DFT results

| Crystal | Space group | Case | lab value | Functional | Remark | Result |
|---|---|---|---|---|---|---|
| BaSrRu2O6 | Imm2, No. 44 | - | - | AM05 | - | density of electronic states g(E) within roughly 0.2 eV on either side of the Fermi level 0.532 states/eV per atom; spin polarisation of the electronic states near the Fermi level -15.76 %; largest on-site spin moment 1.160 Bohr magnetons |
| BaAl4Si3 | P4/mmm, No. 123 | - | - | PBEsol | - | density of electronic states g(E) within roughly 0.2 eV on either side of the Fermi level 0.394 states/eV per atom |
| PdAuSn8 | C222, No. 21 | biaxial ε∥ = +3%, (100) plane | - | r2SCAN | doubtful | density of electronic states g(E) within roughly 0.2 eV on either side of the Fermi level 0.394 states/eV per atom; ΔE vs. the undeformed cell 9.731 meV atom⁻¹ |
| Fe (iron) | Fm-3m, No. 225 | - | Fe (Im-3m): shear modulus 81.6 GPa (293 K, soft), Young's modulus 207 GPa (annealed) | PBEsol | - | density of electronic states g(E) within roughly 0.2 eV on either side of the Fermi level 1.602 states/eV per atom; average Fermi velocity 3.771 10⁵ m/s; arithmetic mean of the Voigt and Reuss shear moduli 197.6 GPa; Young's modulus (Voigt–Reuss–Hill average) 493.4 GPa; E − E_bcc 158.7 meV atom⁻¹ |
| SnSSe | - | nanosheet, using the WSSe cell parameters | - | PBE | - | density of electronic states g(E) within roughly 0.2 eV on either side of the Fermi level 0.651 states/eV per atom |
| WNbS3Se | - | sheet, -1.5% uniaxial strain in its plane, at right angles to a shortest lattice vector | - | GFN1-xTB (tight binding) | - | density of electronic states g(E) within roughly 0.2 eV on either side of the Fermi level 0.728 states/eV per atom; ΔE vs. the undeformed cell 1.431 meV atom⁻¹; uniaxial stress (tension positive) -1.099 N/m |
| Ga2BC2 | I4/mmm, No. 139 | - | - | PBE | - | density of electronic states g(E) within roughly 0.2 eV on either side of the Fermi level 0.150 states/eV per atom |
| NbSSe | - | nanosheet, isotropic in-plane strain of -3% | - | AM05 | - | density of electronic states g(E) within roughly 0.2 eV on either side of the Fermi level 0.886 states/eV per atom; ΔE vs. the undeformed cell 26.84 meV atom⁻¹; average in-plane stress σ2D (+ tensile, − compressive) -4.655 N/m |
| Ti2CrPt | Fm-3m, No. 225 | using the Ti2MoPt cell parameters | - | r2SCAN | doubtful | density of electronic states g(E) within roughly 0.2 eV on either side of the Fermi level 0.246 states/eV per atom |
| MnFeNi2 | Pmmm | +2.4% shear strain between [010] and [001] | - | PBEsol | not the ground state | density of electronic states g(E) within roughly 0.2 eV on either side of the Fermi level 1.256 states/eV per atom; average Fermi velocity 2.231 10⁵ m/s; spin polarisation of the electronic states near the Fermi level 38.79 %; largest on-site spin moment 2.278 Bohr magnetons; ΔE vs. the undeformed cell 2.852 meV atom⁻¹; stress in shear 3.582 GPa |
| zinc-blende iron mononitride | F-43m, No. 216 | biaxial ε∥ = +1%, (001) plane | - | LDA | - | density of electronic states g(E) within roughly 0.2 eV on either side of the Fermi level 0.642 states/eV per atom; average Fermi velocity 3.708 10⁵ m/s; ΔE vs. the undeformed cell 1.337 meV atom⁻¹; average in-plane stress (tensile positive) 2.434 GPa |
| GaBPSb | Pmm2, No. 25 | - | - | rSCAN | - | density of electronic states g(E) within roughly 0.2 eV on either side of the Fermi level 0.361 states/eV per atom; average Fermi velocity 7.202 10⁵ m/s |
| WC (tungsten carbide) | P63mc, No. 186 | - | - | r2SCAN | - | density of electronic states g(E) within roughly 0.2 eV on either side of the Fermi level 0.233 states/eV per atom; average Fermi velocity 3.547 10⁵ m/s |
| Hf3VAlSi3 | Pm | - | - | PW91 | - | density of electronic states g(E) within roughly 0.2 eV on either side of the Fermi level 0.334 states/eV per atom |
| LaMnPb2 | I4/mmm, No. 139 | - | - | PBEsol | not the ground state | density of electronic states g(E) within roughly 0.2 eV on either side of the Fermi level 0.781 states/eV per atom; spin polarisation of the electronic states near the Fermi level -18.76 %; largest on-site spin moment 3.834 Bohr magnetons |
| ZrVN2 | R-3m, No. 166 | at 6 gigapascals | - | r2SCAN | - | density of electronic states g(E) within roughly 0.2 eV on either side of the Fermi level 0.471 states/eV per atom; average Fermi velocity 4.413 10⁵ m/s |